First-principles data

Crystal & Symmetry & System & Method & Remark & Result \\
\hline
CaZrTi2O7 & C2 & N substituting for O (site 3 of 4), 1 in 21 & r2SCAN+D3(BJ)-ATM & - & net spin moment of the cell 1 μB; largest spin moment on one atom 0.665 μB \\
Ga₃NP₂ & Imm2, no. 44 & neutral Ga vacancy (V_Ga) (next to 1 N), 30-site supercell & HSE06 & - & net spin moment of the cell 1 μB; largest spin moment on one atom 0.285 μB \\
PbCo₂F₆ & P3̄1m, no. 162 & neutral O interstitial (Oᵢ), 27-site supercell & r2SCAN & - & net spin moment of the cell 20 μB; largest spin moment on one atom 3.021 μB \\
Mn₂CoO₆ & - & neutral Co-on-Mn antisite defect (Co_Mn) in a sheet, 27-site supercell & r2SCAN & not the ground state; doubtful: two programs disagree under PBEsol & net spin moment of the cell 19 μB \\
AgInSe2 & R-3m & Mn substituting for Ag, 14.3% Mn & r2SCAN & doubtful: the moment doesn't fit the electron count, so bands are partly filled on this k-mesh & net spin moment of the cell 5.048 μB; largest spin moment on one atom 4.566 μB \\
CsCu₂Cl₂I & P2₁/m, no. 11 & neutral I self-interstitial (Iᵢ), 24-site supercell & r2SCAN & - & net spin moment of the cell 1 μB; largest spin moment on one atom 0.270 μB \\
CsMnBr3 & P63/mmc & neutral Cs vacancy, 30-atom cell & N12 & not the ground state & net spin moment of the cell 29 μB; largest spin moment on one atom 4.229 μB \\
BaMgS₂O₈ & R3̄, no. 148 & vanadium replacing S, V doping level: 16.7% & PBEsol & - & net spin moment of the cell 1 μB; largest spin moment on one atom 0.186 μB \\
Mo₃InS₃ & P6₃/m, no. 176 & neutral Mo-on-In antisite defect (Mo_In), 28-site supercell & PBEsol & - & net spin moment of the cell 5 μB; largest spin moment on one atom 2.503 μB \\
Sc₂InN₃ & P2/m, no. 10 & Hg replacing In (Hg_In), 1-in-4 replacement & LDA & - & net spin moment of the cell 0.966 μB; largest spin moment on one atom 0.195 μB \\
Mg2GeO4 & Fddd & neutral Ge vacancy, 28-atom cell & rMGGAC & - & net spin moment of the cell 4 μB; largest spin moment on one atom 0.770 μB \\
KMnF₃ (potassium manganese fluoride) & Pnma, no. 62 & Ni replacing Mn (Ni_Mn), 1-in-8 replacement & r2SCAN & not the ground state & net spin moment of the cell 37 μB; largest spin moment on one atom 4.424 μB \\
rock-salt GaN & Fm-3m & W substituting for Ga, 1 in 16 & r2SCAN+D3(BJ)-ATM & doubtful & net spin moment of the cell 2.938 μB \\
FrLiWO4 & I-4 & Ni substituting for Li, 1 in 4 & BEEF-vdW & - & net spin moment of the cell 1.001 μB; largest spin moment on one atom 0.942 μB \\
CuMnBr6 & C2/m & Bi substituting for Cu, 1 in 4 & SOGGA11 & - & net spin moment of the cell 13.58 μB; largest spin moment on one atom 2.951 μB \\
Cd₄HgZnS₆ & P3m1, no. 156 & neutral Hg-on-S antisite defect (Hg_S) (site 5 of 6), 36-site supercell & PBEsol & doubtful: the moment doesn't fit the electron count, so bands are partly filled on this k-mesh & net spin moment of the cell 1.127 μB; largest spin moment on one atom 0.106 μB \\
hexagonal mercuric oxide & - & As replacing O (As_O), 1-in-12 replacement & PBEsol+SOC & - & net spin moment of the cell 0.994 μB; largest spin moment on one atom 0.249 μB; largest orbital moment on one atom, in size 0.017 μB \\
Al₃P₂As & P4̄m2, no. 115 & Pb replacing Al (Pb_Al) (site 4 of 4), 1-in-24 replacement & optB88-vdW & doubtful & net spin moment of the cell 0.000 μB; largest spin moment on one atom 0.000 μB \\
AlBAs2 & P1 & S substituting for As (site 6 of 6), 1 in 24 & LDA & - & net spin moment of the cell 0.991 μB; largest spin moment on one atom 0.356 μB \\
Cs3PoSe & P-6 & As substituting for Po (site 2 of 2), 1 in 6 & LDA & - & net spin moment of the cell 1 μB; largest spin moment on one atom 0.739 μB \\
orthorhombic barium disilicide & Pnma, no. 62 & F replacing Si (F_Si) (site 2 of 3), 1-in-16 replacement & PBEsol & - & net spin moment of the cell 0.981 μB; largest spin moment on one atom 0.074 μB \\
Al₅N₃O₃ & Pmm2, no. 25 & P replacing O (P_O) (2-fold site), 1-in-12 replacement & PBEsol & - & net spin moment of the cell 1 μB; largest spin moment on one atom 0.404 μB \\
Ti₃SiO₈ & Cm, no. 8 & neutral Ti self-interstitial (Tiᵢ), 36-site supercell & r2SCAN+D3(BJ) & - & net spin moment of the cell 2 μB; largest spin moment on one atom 0.939 μB \\
MgCdSSe & Cm, no. 8 & Cu replacing Mg (Cu_Mg) (next to 1 S and 3 Se), 1-in-8 replacement & HSE06 & doubtful & net spin moment of the cell 1 μB \\
MoCuAl₄ & P4/mmm, no. 123 & vanadium replacing Mo, 1-in-4 replacement & HSE03 & doubtful & net spin moment of the cell 0.477 μB \\
CuAuF₅ & C2/c, no. 15 & Cr replacing Cu (Cr_Cu), 1-in-4 replacement & optB88-vdW & doubtful: the run may have ended in a false, metastable or unconverged electronic or spin state & net spin moment of the cell 3.044 μB; largest spin moment on one atom 2.501 μB \\
WMo₃ & Fm3̄m, no. 225 & Fe replacing Mo (Fe_Mo) (next to 4 Mo and 4 W), Fe doping level: 4.17% & optPBE-vdW & doubtful: the moment doesn't fit the electron count, so bands are partly filled on this k-mesh & net spin moment of the cell 2.982 μB; largest spin moment on one atom 2.291 μB \\
CaCoAsO₄F & C2/c, no. 15 & neutral Ca vacancy (V_Ca), 32-site supercell & mTASK & - & net spin moment of the cell 14 μB; largest spin moment on one atom 3.086 μB \\
YSeO₃F & P2₁/c, no. 14 & P replacing O (P_O) (3-fold site), 1-in-12 replacement & LDA & - & net spin moment of the cell 1 μB; largest spin moment on one atom 0.859 μB \\
GaS & R-3m & Ti substituting for Ga, 7.14% Ti & r2SCAN+D3(BJ) & - & net spin moment of the cell 1 μB; largest spin moment on one atom 0.782 μB \\
BiSbSeTe2 & - & Br substituting for Te (next to 3 Bi) in a sheet, 7.14% Br & r2SCAN & doubtful & net spin moment of the cell 0.499 μB; largest spin moment on one atom 0.023 μB \\
GaAl₅P₆ & R3, no. 146 & neutral Al vacancy (V_Al) (site 2 of 3), 48-site supercell & WC & doubtful: the moment doesn't fit the electron count, so bands are partly filled on this k-mesh & net spin moment of the cell 2.858 μB; largest spin moment on one atom 0.199 μB \\